DFT results

Within PBEsol, HfNi3Zn4 (I4/mmm) (on the lattice of HfTi3Zn4) (remark: without LO-TO splitting) is found to have a highest Γ-point phonon frequency of 217 cm⁻¹.

Within PBEsol, 2H-germanium (+1.6% (0001) biaxial strain) is found to have an E(ε) − E(0) of 5.619 meV/atom and a direction-averaged in-plane stress σip (positive for tension) of 2.345 GPa.